Simulation summary

bare Co(0001), ordered monolayer of the phosphonic acid C11H23O3P (R-PO(OH)2 → RPO3H* + ½ H2, R = undec-10-enyl), 4.76 molecules per nm², 1 per cell by BEEF-vdW on rev-vdW-DF2 geometries (remark: this kind of calculation missed its lab check; such changes were mostly too negative) -> change in work function on coating -1.15 eV
bare monoclinic HfO2(001), ordered monolayer of the thiol C11H24OS (R-SH → RS* + H*, R = 11-hydroxyundecyl, H* on a surface anion), 3.79 molecules per nm², 1 per cell by rev-vdW-DF2 (remark: this kind of calculation missed its lab check; such changes were mostly too negative) -> change in work function on coating (the step in the vacuum level, with no band bending) -1.00 eV
pristine (100) face of TiN, ordered monolayer of the carboxylic acid C13H26O2 (R-COOH → RCOO* + ½ H2, R = dodecyl), 4.48 molecules per nm², 2 per cell by r2SCAN+rVV10 on rev-vdW-DF2 geometries (remark: this kind of calculation missed its lab check; such changes were mostly too negative) -> change in work function on coating 0.20 eV
pristine (111) facet of Rh, ordered monolayer of the thiol C8H18S (R-SH → RS* + ½ H2, R = octyl), 5.36 molecules per nm², 1 per cell by r2SCAN+rVV10 on rev-vdW-DF2 geometries (remark: this kind of calculation missed its lab check; such changes were mostly too negative) -> change in work function on coating -1.96 eV
hydrogen-terminated silicon (111) surface with a single hydrogen atom on every outermost silicon atom, ordered monolayer of the alkene C14H12 (Si-H* + R-CH=CH2 → Si-CH2CH2R*, R = biphenyl-4-yl), 3.13 molecules per nm², 2 per cell by rev-vdW-DF2 (remark: this kind of calculation missed its lab check; such changes were mostly too negative) -> change in work function on coating (the step in the vacuum level, with no band bending) -0.37 eV
pristine (111) facet of Ag, ordered monolayer of the thiol C12H10S (R-SH → RS* + ½ H2, R = biphenyl-4-yl), 3.47 molecules per nm², 1 per cell by r2SCAN+rVV10 on rev-vdW-DF2 geometries (remark: this kind of calculation missed its lab check; without the metal adatoms that real thiolates bind; such changes were mostly too negative) -> change in work function on coating -0.36 eV
pristine (110) facet of Ta, ordered monolayer of the phosphonic acid C4H11O3P (R-PO(OH)2 → RPO3H* + ½ H2, R = butyl), 5.21 molecules per nm², 2 per cell by rev-vdW-DF2 (remark: this kind of calculation missed its lab check; such changes were mostly too negative; a proton has passed between the heads, so the equation gives their average form) -> change in work function on coating -2.72 eV
bare α-Al2O3(0001), ordered monolayer of the thiol C11H24OS (R-SH → RS* + H*, R = 11-hydroxyundecyl, H* on a surface anion), 5.11 molecules per nm², 1 per cell by BEEF-vdW on rev-vdW-DF2 geometries (remark: this kind of calculation missed its lab check; such changes were mostly too negative) -> change in work function on coating (the step in the vacuum level, with no band bending) 1.04 eV
pristine (110) facet of Mo, ordered monolayer of the sulfonic acid C8H18O3S (R-SO3H → RSO3* + ½ H2, R = octyl), 3.58 molecules per nm², 1 per cell by rev-vdW-DF2 (remark: this kind of calculation missed its lab check; such changes were mostly too negative) -> change in work function on coating -2.73 eV
bare Cu(100), ordered monolayer of the thiol C18H38S (R-SH → RS* + ½ H2, R = octadecyl), 4.51 molecules per nm², 2 per cell by rev-vdW-DF2 (remark: this kind of calculation missed its lab check; without the metal adatoms that real thiolates bind; such changes were mostly too negative) -> change in work function on coating -1.91 eV
pristine (110) facet of W, ordered monolayer of the thiol C8H18S (R-SH → RS* + ½ H2, R = octyl), 4.04 molecules per nm², 2 per cell by BEEF-vdW on rev-vdW-DF2 geometries (remark: this kind of calculation missed its lab check; such changes were mostly too negative) -> change in work function on coating -1.94 eV
pristine (0001) facet of Ru, ordered monolayer of the phosphonic acid C8H19O3P (R-PO(OH)2 → RPO3H* + ½ H2, R = octyl), 3.17 molecules per nm², 1 per cell by r2SCAN+rVV10 on rev-vdW-DF2 geometries (remark: this kind of calculation missed its lab check; such changes were mostly too negative) -> change in work function on coating -2.10 eV
(0001)-oriented β-Si₃N₄ functionalized with OH (6.0 nm⁻²) and NH (6.0 nm⁻²), ordered monolayer of the silanetriol C8H20O3Si (O-H* + R-Si(OH)3 → O-Si(OH)2R* + H2O, R = octyl), 4 molecules per nm², 2 per cell by rev-vdW-DF2 (remark: this kind of calculation missed its lab check; such changes were mostly too negative; the silanes aren't cross-linked) -> change in work function on coating (the step in the vacuum level, with no band bending) -1.54 eV
pristine (101̄0) face of AlN, ordered monolayer of the thiol C18H38S (R-SH → RS* + H*, R = octadecyl, H* on a surface anion), 3.24 molecules per nm², 1 per cell by r2SCAN+rVV10 on rev-vdW-DF2 geometries (remark: this kind of calculation missed its lab check; such changes were mostly too negative) -> change in work function on coating (the step in the vacuum level, with no band bending) -0.89 eV
α-SiO₂(0001) (quartz) bearing 9.7 geminal Si-OH groups per nm², ordered monolayer of the aminosilane C6H17NSi (O-H* + R-SiMe2(NMe2) → O-SiMe2R* + HNMe2, R = ethyl), 1.95 molecules per nm², 2 per cell by r2SCAN+rVV10 on rev-vdW-DF2 geometries (remark: this kind of calculation missed its lab check; such changes were mostly too negative) -> change in work function on coating (the step in the vacuum level, with no band bending) -0.97 eV
pristine m-ZrO₂(1̄11), ordered monolayer of the carboxylic acid C7H6O2 (R-COOH → RCOO* + H*, R = phenyl, H* on a surface anion), 2.25 molecules per nm², 1 per cell by optB88-vdW on rev-vdW-DF2 geometries (remark: this kind of calculation missed its lab check; such changes were mostly too negative) -> change in work function on coating (the step in the vacuum level, with no band bending) -0.93 eV